{"formula": "Pt lattice-matched in-plane to an Al(110) substrate", "xc": "rev-vdW-DF2", "remark": "the same calculation in r2SCAN+rVV10 missed its lab check on wetting; the first layer mixes with or tears the substrate; a form with a torn or sheared substrate is lower", "energy to add 2 monolayers together from the unstrained bulk metal, per cell with one atom in each [eV]": -1.10}
{"formula": "gaseous Ir(O)H2⁻", "case": "anion of: dihydridooxoiridium", "xc": "ωB97M-V//ωB97X-D3(BJ)", "ground-state spin multiplicity": 1}
{"formula": "further N atom added to Rh(111) with an existing N coverage of 6.0 atoms nm⁻²", "case": "periodic surface cell of 1.01 square nanometres", "xc": "rev-vdW-DF2", "remark": "the layer rearranges into a lower form than its reference", "shortest bond from adsorbate N to surface Rh [Å]": 1.85}
{"formula": "reduced-density amorphous InGaZnO4 (ρ = 4.75 g cm⁻³)", "case": "O atom (neighbours Ga at 1.85 Å (which has 4 O), Zn at 1.89 Å (3 O), In at 2.27 Å (4 O); 3.57 Å from the defect) at an O vacancy holding one H (charge 0; as H on metal; the missing O was bonded to 2 In and 1 Ga; nearest metals Ga at 1.7 Å, In at 2.7 Å, Zn at 3.3 Å, Ga at 3.3 Å and In at 3.4 Å)", "xc": "r²SCAN", "remark": "a learned potential made the glass", "net s spin on the atom (in its PAW sphere) [electrons]": 0.008, "net p spin on the atom (in its PAW sphere) [electrons]": 0.056}
{"formula": "Cs single atom on freestanding graphene with a one-hexagon pore whose 6 edge atoms are singly passivated by H", "xc": "rev-vdW-DF2 on r²SCAN+rVV10 geometries", "remark": "the same calculation in r2SCAN+rVV10 missed its lab check", "binding energy (at its deepest site, against the free atom, positive if bound) [eV]": 1.47, "energy relative to the free atom (at the transition state for passing through) [eV]": 1.70, "energy relative to an adatom on the pristine sheet (at its deepest site) [eV]": 0.06, "energy relative to an adatom on the pristine sheet (at the transition state for passing through) [eV]": 3.23}
{"formula": "amorphous HfO2 with 6.7 OH per nm²", "case": "reaction O-H* + HfCp(OMe)3 → O-Hf(OMe)3* + CpH (HfCp(OMe)3 = (cyclopentadienyl)trimethoxohafnium), 1.19 nm² cell, gas at 10 Pa", "xc": "transition-state theory on optB88-vdW//r²SCAN+rVV10", "remark": "r2SCAN+rVV10 missed its lab check on sticking probabilities; one patch of a glass that a learned potential made; with estimated vibrations", "log10 of the rate constant of the reaction from the adsorbed state in s⁻¹ (250 °C)": 4.7}
{"formula": "an NbOI2-type monolayer of NbOBr2", "case": "at +4% strain along the halogen-bridged axis with the other axis held, in a form with no polar shift, on the polar form's lattice", "xc": "DFT-LDA", "remark": "not checked against measurements; it has no polar well", "energy relative to the polar form [meV per 8-atom cell]": 0.0}
{"formula": "H-transfer step from adsorbed CH3NH2 to the Ru(0001) surface, CH3NH2* → CH3NH* + H*", "xc": "rev-vdW-DF2", "N-H distance in the transition state (breaking bond) [Å]": 1.42, "magnitude of the transition state's imaginary frequency (rigid slab) [cm-1]": 1190, "net Bader charge on the adsorbate in the transition state [e]": -0.10, "zero-point correction to the forward barrier [eV]": -0.20}
{"formula": "zinc-blende InP", "sg": "F-43m", "case": "As in an interstitial position", "xc": "DD-RSH-CAM", "distance from the As atom to its nearest neighbour, P (charge +3) [Å]": 2.47}
{"formula": "diamond (111) face with all other surface sites capped by H atoms", "case": "reaction C2H2(g) → C2H2* (addition to dangling bonds; one C atom bonds to the bare site) at a bare C atom, H* on an C next to the site, 0.88 nm² cell", "xc": "HSE06-D3(BJ)//r²SCAN+rVV10", "remark": "not checked against measurements", "adsorption energy before reaction (negative if bound) [eV]": -0.24, "reaction energy (from the separated reactants to the product) [eV]": -1.11}
{"formula": "dissociation of adsorbed AlH2I into AlHI* and H* on Al-terminated Al3Ti(110)", "xc": "RPBE//rev-vdW-DF2", "activation barrier from the adsorbed reactant [eV]": 0.39, "energy of the transition state relative to the gas-phase reactant [eV]": -1.10}
{"formula": "gas-phase ion-pair formation e⁻ + GaMe(NCO) → Ga(NCO)⁻ + CH3⁺ + e⁻", "xc": "PBE0-D3(BJ)//ωB97X-D3(BJ)", "remark": "not checked against measurements", "thermochemical threshold energy at 0 K [eV]": 10.57}
{"formula": "Al3Sc", "sg": "Pm-3m", "case": "freestanding 0.72 nm thick membrane with (110) surface orientation, made, conduction along [1-10] at 300 K, ordered array of 4.2 chlorine adatoms per nm² on the upper face of 5 atomic layers ending in aluminum on both sides", "xc": "PBEsol on rescaled r²SCAN geometries", "remark": "not checked against measurements", "ballistic conductance per width (Fermi level shifted by -0.2 eV) [G₀/nm]": 5.70, "ballistic conductance per width (Fermi level shifted by -0.1 eV) [G₀/nm]": 5.48, "ballistic conductance per width (Fermi level shifted by +0.1 eV) [G₀/nm]": 4.42, "ballistic conductance per width (Fermi level shifted by +0.2 eV) [G₀/nm]": 4.12}
{"formula": "otherwise H-covered Ge(001)-2×1", "case": "reaction SiH4(g) → SiH3* + H* (dissociative adsorption; SiH3 goes to the Ge atom and H to the Sn atom) at the two atoms of one dimer (bare Ge and bare Sn), 2.56 nm² cell", "xc": "r²SCAN+rVV10", "remark": "this method missed its lab check on barriers", "activation barrier (from the adsorbed state) [eV]": 1.46, "transition-state energy (relative to the separated reactants) [eV]": 1.15, "reverse barrier [eV]": 2.48, "overall barrier (largest rise from any state to a later one) [eV]": 1.46}
{"formula": "gas-phase reaction Hf(NMe2)(OMe)3 → HfH(OMe)3 + MeN=CH2", "xc": "ωB97M(2)//PBE0-D3(BJ)", "remark": "not checked against measurements; the saddle lies below the separated products", "activation enthalpy at 298 K (one step) [kJ/mol]": 176.5}
{"formula": "F_O defect in a-In-Ga-Zn-O with a cation ratio of In:Ga:Zn = 5:1:3", "case": "site-averaged", "xc": "r²SCAN", "remark": "a learned potential made the glass; not checked against measurements; some sites trap no further electrons; some of its traps are shallow in r2SCAN, and may ionise in a larger cell", "transition level below conduction band (+1/-1) [eV]": -1.14}